Simulation summary

Cs₂PbSe₂ (space group Pm, no. 6) by r²SCAN -> formation enthalpy -1.01 eV/atom